DFT results

Q: What does HSE06 give for the (001) surface plane of MgHgSn2As4 in I-4, tetragonal (top layer half a plane of As, then HgSn, from the bulk band edges)?
A: The electron affinity is 4.73 eV.

Task: estimate the HSE06 result for the (011) surface plane of β-RbMnCl3·2H2O (top layer Rb, then Cl, from the bulk band edges).
Answer: electron affinity 1.42 eV

Q: What does r2SCAN give for the (230) surface plane of Li3TaO4 (trilithium tantalate) in Pmn21, orthorhombic (top layer LiO (out of Li3TaO4), then Li2TaO3 (out of Li3TaO4) and Li3TaO4, from the bulk band edges)?
A: The electron affinity is 0.74 eV.

Q: What does HSE06 give for the (101) surface of Cu2InAlS4 in I-4 (ending in S over Al, from the bulk band edges)?
A: The electron affinity is 4.15 eV.

Task: estimate the r2SCAN result for the (103) surface plane of Sr2Cu3O4Br2 in I4/mmm, tetragonal (top layer half a plane of Cu, then O2Br, from the bulk band edges).
Answer: electron affinity 4.27 eV

Q: What does HSE06 give for the (010) surface of Mg2CdZn2Se5 in Imm2 (ending in ZnSe over MgSe, from the bulk band edges)?
A: The electron affinity is 4.07 eV.

Task: estimate the r2SCAN result for the (100) surface of In4GeS4 in Pa-3 (ending in In over In and 2 S, from the bulk band edges).
Answer: electron affinity 4.25 eV

Q: What does HSE06 give for the (001) surface plane of RhSiTe in P21/c, monoclinic (top layer Te, then Si, from the bulk band edges)?
A: The electron affinity is 4.31 eV.

Task: estimate the HSE06 result for the (010) surface of Co(VO)2(PO4)2 in P21/c (ending in O over V, from the bulk band edges).
Answer: electron affinity 5.58 eV

Task: estimate the r2SCAN result for the (110) surface of Be2SnSiAs4 in I-4 (ending in BeSnAs2 over As, from the bulk band edges).
Answer: electron affinity 4.14 eV

Task: estimate the r2SCAN result for the (010) surface plane of PbTi2O5 in Pmmn, orthorhombic (top layer O, then Ti, O and PbO, from the bulk band edges).
Answer: electron affinity 3.51 eV

Task: estimate the HSE06 result for the (110) surface plane of B3 beryllium selenide (top layer BeSe, then BeSe, from the bulk band edges).
Answer: electron affinity 2.98 eV

Q: What does r2SCAN+U give for the (-112) surface plane of triclinic bismuth nickel oxide (top layer half a plane of O, then half a plane of O, 2 O and O, from the bulk band edges)?
A: The electron affinity is 5.00 eV.

Task: estimate the r2SCAN result for the (110) surface of half-Heusler ScNiSb in F-43m (ending in ScNiSb over ScNiSb, from the bulk band edges).
Answer: electron affinity 3.61 eV

Q: What does HSE06 give for the (100) surface of K2PbNi(NO2)6 in Fm-3 (ending in 2 O over half a plane of K and N, from the bulk band edges)?
A: The electron affinity is 3.23 eV.

Task: estimate the r2SCAN result for the (100) surface plane of Ge3Si in P-4m2, tetragonal (top layer 2 Ge, then GeSi, from the bulk band edges).
Answer: electron affinity 4.25 eV

Task: estimate the r2SCAN result for the (001) surface plane of Sr2SiO4 (distrontium silicate) in Fddd, orthorhombic (top layer 2 O, then Sr2Si, from the bulk band edges).
Answer: electron affinity 1.71 eV

Task: estimate the HSE06 result for the (010) surface plane of La3InO6 in Cmc21, orthorhombic (top layer 2 O, then O and In, from the bulk band edges).
Answer: electron affinity 2.62 eV

Q: What does r2SCAN+U give for the (001) surface plane of ZnNiP4O12 in C2/c, monoclinic (top layer 2 O, then O, from the bulk band edges)?
A: The electron affinity is 4.88 eV.

Task: estimate the r2SCAN+rVV10 result for the (001) surface plane of Cs3AlP2 in P21/c, monoclinic (top layer Cs, then Cs, P, Cs, P, Cs, Cs and Al, from the bulk band edges).
Answer: electron affinity 0.57 eV

Task: estimate the r2SCAN result for the (010) surface plane of BaVO2(AsO4) in P21/c, monoclinic (top layer O, then Ba, from the bulk band edges).
Answer: electron affinity 3.86 eV

Q: What does HSE06 give for the (20-1) surface plane of ZnSiAsP in Cc, monoclinic (top layer SiAs, then ZnP, from the bulk band edges)?
A: The electron affinity is 3.86 eV.

Q: What does HSE06 give for the (0001) surface plane of RbMg(CO3)F in P-62m, hexagonal (top layer RbF, then MgCO3, from the bulk band edges)?
A: The electron affinity is -1.09 eV.

Q: What does r2SCAN give for the (100) surface plane of BaBiO(BO3) in Pnma, orthorhombic (top layer BiO3B, then O, from the bulk band edges)?
A: The electron affinity is 2.46 eV.

Q: What does r2SCAN give for the (100) surface plane of BaVO2(SeO3)F in Pbca, orthorhombic (top layer O, then V, from the bulk band edges)?
A: The electron affinity is 3.89 eV.

Task: estimate the r2SCAN result for the (110) surface of HgP2 in Pna21 (ending in Hg over HgP2, from the bulk band edges).
Answer: electron affinity 3.50 eV

Task: estimate the HSE06 result for the (100) surface of cubic K3Sb in Fm-3m (ending in half a plane of K over KSb, from the bulk band edges).
Answer: electron affinity 0.61 eV
When K3Sb (cubic, Fm-3m) is measured, the electron affinity is 0.9 eV (p-type photocathode).

Task: estimate the r2SCAN+rVV10 result for the (102) surface plane of C14H14Cl2N4Pb in P2/c, monoclinic (top layer H, then H and CH2Cl, from the bulk band edges).
Answer: electron affinity 3.58 eV

Task: estimate the HSE06 result for the (010) surface plane of BaMnP2O7 in P-1, triclinic (top layer 2 O, then Mn, from the bulk band edges).
Answer: electron affinity 1.21 eV

Q: What does HSE06 give for the (11-20) surface of CuHPO4 in R-3 (ending in O over PO, O and H, from the bulk band edges)?
A: The electron affinity is 6.90 eV.

Q: What does HSE06 give for the (101) surface plane of Ca2Bi in I4/mmm, tetragonal (top layer Ca, then Bi, from the bulk band edges)?
A: The electron affinity is 2.21 eV.

Task: estimate the r2SCAN result for the (10-11) surface plane of Sr3GaN3 in P63/m, hexagonal (top layer Sr, then N, from the bulk band edges).
Answer: electron affinity 1.49 eV